Simulation summary

## nickel-doped tetragonal ZrO<sub>2</sub> (space group P42/nmc) with Ni on 9.38% of its cation sites and compensating vacancies on 4.69% of its O sites, stress-free, one quasi-random Zr29Ni3O61 cell
r²SCAN+rVV10 results
effective coordination number around Ni: 4.5
mean bond length at Ni sites: 2.044 Å
effective coordination number around Zr: 6.8
mean bond length at Zr sites: 2.151 Å
effective coordination number around O: 3.4
mean bond length at O sites: 2.144 Å